First-principles data

r²SCAN run on Cu2Al3 (P-3m1), (11-20) surface finished: workfunction = 4.6 eV
r²SCAN run on B6Ta2Ti3 (No. 65), (101) surface plane finished: workfunction = 4.3 eV
r²SCAN run on HfTiIr6 (P4/mmm), (112) surface finished: workfunction = 4.9 eV
r²SCAN run on RuTc3 (No. 221), (221) surface plane finished: workfunction = 4.5 eV
r²SCAN run on AlPdSc2 (No. 123), (102) surface plane finished: workfunction = 3.8 eV
r2SCAN+rVV10 run on Cd2Na13 (No. 2), (101) surface plane finished: workfunction = 2.7 eV
r²SCAN run on MoTa2 (No. 139), (105) surface plane finished: workfunction = 4.3 eV
r2SCAN+rVV10 run on Ba3Sn2 (No. 127), (201) surface plane finished: workfunction = 2.8 eV
r²SCAN run on Pd3Se8 (R-3), (11-20) surface finished: workfunction = 5.2 eV
r²SCAN run on michenerite (BiPdTe), (100) surface plane finished: workfunction = 4.5 eV
r²SCAN run on Gd3Pt (No. 62), (031) surface plane finished: workfunction = 3.4 eV
r²SCAN run on In3Mg2Zr (No. 65), (131) surface plane finished: workfunction = 4.1 eV